Calculated properties

1. TlBC$_{4}$N$_{4}$ (C2/c, no. 15), point defect P$_{C}$, 1 out of 16: GAM total spin moment m$_{s}$ of the cell 1 μB, maximum site-projected spin moment 0.403 μB
2. MoReS$_{4}$ (Pc, no. 7), atomically thin sheet, number of layers: 1: PET-OMat-S (machine-learned potential) (remark: doubtful: it includes the strain energy of another functional's geometry) formation energy -0.63 eV/atom
3. Y$_{3}$Al(111) surface (Pm$\bar{3}$m, no. 221), 8.2 Å thick film: GGA-PBEsol DOS within ~0.2 eV of E$_{F}$ 1.389 states/eV per atom
4. Ni$_{4}$Zn(10$\bar{1}$1) surface (R$\bar{3}$m, no. 166), 6.5 Å thick film: HISS (remark: doubtful: the cells may be in different spin or electronic states, so their differences needn't come from the stated change) DOS within ~0.2 eV of E$_{F}$ 0.244 states/eV per atom, spin polarisation of the electronic states near the Fermi level -2.38 %, maximum site-projected spin moment 0.963 μB
5. Ca$_{3}$Mg$_{2}$In$_{3}$(100) surface (Immm, no. 71), 11.7 Å thick film: r²SCAN average nearest-neighbor distance 3.074 Å, distance between the top and bottom atomic planes of the slab 10.46 Å, shortest interatomic distance d$_{min}$ 2.909 Å
6. MgYNi$_{2}$Si$_{2}$(10$\bar{1}$0) surface (P$\bar{3}$m1, no. 164), 10.5 Å thick film: GGA-PBEsol DOS within ~0.2 eV of E$_{F}$ 0.657 states/eV per atom
7. LaLuO$_{2}$Te (I4mm, no. 107): GGA-PBEsol Hill-averaged shear modulus G$_{H}$ 31.06 GPa, Hill Young's modulus E$_{H}$ 82.66 GPa, single-crystal elastic constant C11 174.7 GPa, single-crystal elastic constant C12 45.54 GPa, single-crystal elastic constant C13 44.32 GPa, single-crystal elastic constant C33 124.0 GPa
8. LaGaSe$_{2}$ (Pm, no. 6), neutral point defect V$_{Se}$ (next to 2 Ga), 24 atoms per supercell: HSE calculated widest band gap in the vicinity of the Fermi level 0.674 eV, calculated HOMO-LUMO energy gap ΔE$_{HL}$ 0.674 eV
9. CaPtGe (Imm2), (100) surface, 10.8 Å film: GGA-PBEsol E$_{surf}$ 1.18 J m⁻²
10. KO$_{2}$Cl (Cmcm, no. 63), point defect P$_{O}$, dopant: P, 6.25%: r2SCANh calculated HOMO-LUMO energy gap ΔE$_{HL}$ 2.031 eV, total spin moment m$_{s}$ of the cell 1 μB, maximum site-projected spin moment 0.346 μB
11. Co2MoSi3 (R3m), (11-20) surface, 5.7 Å film: HSE ionisation energy 4.74 eV
12. Mg3CdZn4O8 (C2), Al substituting for Zn (site 2 of 3), 12.5% Al: r²SCAN lattice parameter a 7.773 Å, b-axis length 8.000 Å, length of lattice vector c 6.591 Å, ⟨d$_{NN}$⟩ (dopant site, 4-fold coordination) 1.794 Å, per-atom volume change ΔV/V$_{0}$ -0.156 %
13. Zr$_{6}$Ti$_{12}$O (R$\bar{3}$m, no. 166): GAM DOS within ~0.4 eV of E$_{F}$ 1.218 states/eV per atom
14. Cr4N (Fdd2), (010) surface, 9.2 Å film: r²SCAN electron work function 3.74 eV
15. MgScGa(10$\bar{1}$0) surface (P6$_{3}$/mmc, no. 194), 12.3 Å thick film: SCAN+rVV10 electron work function 3.95 eV
16. Zn$_{2}$AlNO$_{2}$(100) surface (Cmc2$_{1}$, no. 36), 4.7 Å thick film: PBEsol+D3(BJ) CBM depth below vacuum 3.42 eV
17. MgTiFe$_{4}$ (F$\bar{4}$3m, no. 216), neutral point defect Ti$_{Mg}$, 24-atom supercell, referenced to the pure elements: GGA-PBEsol (remark: doubtful) E$_{form}$ -1.07 eV
18. BaIn2Sb (P4mm), Ge substituting for In, 1 in 16: HSE DOS within ~0.4 eV of E$_{F}$ 0.278 states/eV per atom
19. Mn$_{4}$Co$_{8}$Pb$_{3}$Sb (Pm$\bar{3}$m, no. 221): r²SCAN volume per atom 13.8 Å³ per atom
20. ZrAu3Al2 (P63/mmc), Pt substituting for Au (11-fold site), 1 in 18: GGA-PBEsol DOS within ~0.4 eV of E$_{F}$ 0.421 states/eV per atom
21. zinc-blende SiGe (F$\bar{4}$3m, no. 216), point defect Ni$_{Si}$, 1 out of 27: GGA-PBEsol (remark: doubtful) total spin moment m$_{s}$ of the cell 0.232 μB, maximum site-projected spin moment 0.056 μB
22. MgScAlO$_{4}$ (Imma, no. 74), neutral point defect V$_{Sc}$, 28-atom supercell, referenced to the pure elements: LDA (remark: doubtful: it includes the strain energy of another functional's geometry) E$_{form}$ 13.99 eV
23. Y$_{6}$IrO$_{12}$ (R$\bar{3}$, no. 148), neutral point defect O$_{i}$, 38 atoms per supercell: r²SCAN total spin moment m$_{s}$ of the cell 6 μB, maximum site-projected spin moment 1.385 μB
24. Ti4C2GeSn (P-6m2): r²SCAN lattice parameter a 3.128 Å, length of lattice vector c 13.29 Å, density 5.996 g/cc, average nearest-neighbor distance 2.307 Å, shortest interatomic distance d$_{min}$ 2.125 Å
25. Ni$_{8}$Sb (I4/mmm, no. 139): vdW-DF-C09 (remark: doubtful: it includes the strain energy of another functional's geometry) formation energy 0.01 eV/atom
26. CdSb$_{2}$O$_{6}$ (P$\bar{3}$1m, no. 162), point defect Mo$_{Sb}$, 1 out of 6: r²SCAN substitution energy -0.92 eV
27. Sr$_{2}$Nb$_{2}$O$_{7}$(110) surface (C2/m, no. 12), 16.9 Å thick film: HSE calculated direct band gap 5.583 eV [measured: bulk Sr2Nb2O7 (layered perovskite, Cmc21): band gap 3.9 eV]
28. FeCo3B2 (Fmm2): GGA-PBEsol net spin moment 0.81 μB per atom
29. Co$_{2}$Pt$_{2}$Ni$_{3}$ (R3m, no. 160): PBEsol+DMFT largest local d moment surviving at long times in the paramagnet 1.488 μB, maximum equal-time d-shell moment 1.869 μB, m*/m$_{band}$ 3.178
30. Mn$_{2}$Fe$_{5}$ (P$\bar{1}$, no. 2): HSE12s net spin moment 3.34 μB per atom
31. Cd$_{3}$HgSe$_{2}$Te$_{2}$ (Cmm2, no. 35), point defect Bi$_{Se}$, 1 out of 8: r²SCAN lattice parameter a 9.079 Å, b-axis length 9.080 Å, length of lattice vector c 6.312 Å, ⟨d$_{NN}$⟩ (dopant site, 4-fold coordination) 2.844 Å, per-atom volume change ΔV/V$_{0}$ 1.454 %
32. Au$_{2}$CuSn (R3m, no. 160), point defect Pd$_{Au}$ (10-fold site), 1 out of 16: HSE substitution energy -0.78 eV